Computed values

According to r2SCAN+rVV10, Na2CoO2 (R-3m) has a N(E) within ~0.2 eV of EF of 0.606 states/eV per atom, a spin polarization P close to the Fermi level of -85.31 % and a maximum site-projected spin moment of 2.883 Bohr magnetons.
According to HSE06 hybrid DFT, InOSr3 (Pm-3m, no. 221) ((001)-plane biaxial strain: -1%) has a N(E) within ~0.2 eV of EF of 0.669 states/eV per atom, a ΔE vs. the undeformed cell of 0.712 meV/atom and an average of the two in-plane principal stresses (tension taken as positive) of -0.374 GPa.
At the r2SCAN meta-GGA level, Ta2MoSi6 (C222) shows a N(E) within ~0.2 eV of EF of 0.278 states/eV per atom, an arithmetic mean of the Voigt and Reuss shear moduli of 158.0 GPa, a Hill-averaged Young's modulus of 376.2 GPa, a Poisson's ratio (Hill) of 0.190, a polycrystalline longitudinal sound velocity of 7.093 km s⁻¹ and a shear sound speed (polycrystalline) of 4.387 km s⁻¹.
At the HSEsol level, YIrAl (P-62m) shows a N(E) within ~0.2 eV of EF of 0.514 states/eV per atom.
According to r2SCAN meta-GGA, Mo4Al3Pt (Fmm2) has a N(E) within ~0.2 eV of EF of 0.506 states/eV per atom.
According to DFT (PBEsol), Rh5W3 (Amm2, no. 38) (under 4.5 GPa pressure) has a N(E) within ~0.2 eV of EF of 0.773 states/eV per atom.
At the HISS+SOC level, TiSi4C5 (Cm) shows a N(E) within ~0.2 eV of EF of 0.203 states/eV per atom.
According to BEEF-vdW, CuPd2Sn (Fm-3m) has a N(E) within ~0.2 eV of EF of 0.402 states/eV per atom and an average band velocity magnitude at EF of 8.853 10⁵ m/s.